{"compound": "monoclinic HfO2", "space_group": "P21/c", "system": "Mo on Hf's site, net spin 2 μB at charge 0 and 3 μB at charge -1", "method": "DD-r²SCAN", "(0/1−) level relative to the valence band maximum [eV]": 4.27, "(0/1−) level's depth below the conduction band minimum [eV]": 2.31}
{"compound": "symmetric Σ13 (320) [001] tilt boundary in BCC molybdenum", "method": "r²SCAN", "distance from the center of the largest interstitial hole to the nearest nucleus [Å]": 2.05}
{"compound": "adsorbate-free anatase TiO2(101)", "system": "ligand transfer O* + Hhfac → O-H* + hfac*, which hands hfac to a top Ti atom (originally bonded to 5 O), periodic surface cell, 1.55 nm² in area", "method": "RPBE//r²SCAN+rVV10", "remark": "not checked against measurements", "energy barrier from the adsorbed state [eV]": 0.12, "transition-state energy relative to the separated reactants [eV]": 0.58, "reverse barrier [eV]": 0.01, "effective activation energy Ea,eff (largest uphill climb from any state to a later one) [eV]": 0.58}
{"compound": "TiO2:In,Li (rutile, 2 In_Ti + 2 Li_i in 8 f.u.)", "system": "lowest-energy configuration found, relaxed to zero stress, space group C2, parent rutile axes with a ≤ b", "method": "DFT-LDA", "remark": "the same calculation in PBEsol on the r2SCAN+rVV10 structure missed its lab check", "ion-clamped dielectric constant in the a direction": 5.65, "b-axis optical permittivity": 5.76, "optical dielectric constant along the c axis": 6.60}